Simulation summary

[SevenNet-l3i5+D3(BJ) (machine-learned potential)] gadolinium oxybromide (GdOBr) (space group P4/nmm, tetragonal), -2% biaxial strain parallel to (001): energy relative to the unstrained cell = 5.610 meV/atom, mean in-plane stress, positive in tension = -2.339 GPa
[DFT (PBE)] ScSbO4 (space group Cmmm), +5.4% shear strain between [001] and [010]: energy relative to the unstrained cell = 8.085 meV/atom, shear stress = 3.900 GPa
[PET-OMat-S (machine-learned potential)] CrPSe4, 2D form, biaxially strained in plane by +1.2%: energy relative to the unstrained cell = 1.859 meV/atom, mean in-plane stress, positive in tension = 0.650 N/m
[DFT (PBE)] thallium(I) iodide (TlI), 2D form, biaxially strained in plane by +4.5%: energy relative to the unstrained cell = 17.35 meV/atom, mean in-plane stress, positive in tension = 0.835 N/m